Calculations on single Nb atom on free-standing ML 1T-PtS₂ with a top-bottom S vacancy pair at the shortest possible separation with HSE06+rVV10 on r2SCAN+rVV10 geometries (remark: not checked against measurements; may not be converged; the empty opening is metastable; at its deepest site the atom has taken the place of one Pt, which it pushed off; a lower state that displaces an atom of the sheet isn't counted) yield a barrier to cross the sheet from its most stable binding site of 1.56 eV.
Calculations on Ca adatom on free-standing 1L 1H-MoTe₂ with one V_Mo point defect with rev-vdW-DF2 on r2SCAN+rVV10 geometries (remark: not checked against measurements; leaving the opening costs more) yield a barrier to cross the sheet from its most stable binding site of 2.53 eV.
With rev-vdW-DF2 on r2SCAN+rVV10 geometries, we obtain for one Ta atom on free-standing pristine monolayer 1H-MoS2, at 6% biaxial tension (remark: not checked against measurements; the top is a crossing of two electronic states) a barrier to cross the sheet from its most stable binding site of 1.62 eV.
With RPBE on r2SCAN+rVV10 geometries, we obtain for Sr single atom on pristine 1T-phase SnS₂ monolayer, free-standing (remark: not checked against measurements; at its deepest site an atom of Sn is displaced; a lower state that displaces an atom of the sheet isn't counted) a barrier to cross the sheet from its most stable binding site of 1.86 eV.
Calculations on one Ta atom on free-standing pristine monolayer 1H-WSe₂, at 4% biaxial tension with RPBE on r2SCAN+rVV10 geometries (remark: not checked against measurements; may not be converged) yield a barrier to cross the sheet from its most stable binding site of 4.03 eV.
Calculations on one In atom on a perfect, vacancy-free 1H-WSe₂ ML sheet (freestanding) with rev-vdW-DF2 on r2SCAN+rVV10 geometries (remark: not checked against measurements) yield a barrier to cross the sheet from its most stable binding site of 5.73 eV.
With RPBE on r2SCAN+rVV10 geometries, we obtain for one Re atom on free-standing monolayer InSe with one Se vacancy in the upper face (remark: not checked against measurements; assumes that the spin changes freely; leaving the opening costs more) a barrier to cross the sheet from its most stable binding site of 2.64 eV.
With r2SCAN+rVV10, we obtain for Zr adatom on free-standing 1L 1H-MoSe₂ with one V_Mo point defect (remark: not checked against measurements; leaving the opening costs more) a barrier to cross the sheet from its most stable binding site of 6.44 eV.